Computed values

According to HSE06 on r2SCAN+rVV10 geometries, RbNbO3 (structure type: defect pyrochlore) (stress-free) (remark: not checked against measurements; the perovskite cell is probably only metastable; the defect-pyrochlore cell's phonons weren't tested) has an energy difference ΔE relative to the perovskite structure of -79.9 meV per formula unit.